Calculated properties

We ran DFT-r2SCAN on a (100)-oriented orthorhombic TaMo2 surface (Fmmm) (7.9 Å film) and found that its workfunction is 3.96 eV.
We ran DFT-PBEsol on a (100)-oriented monoclinic RuCoSi2 surface (P2_1) (13.7 Å film) and found that its workfunction is 4.53 eV.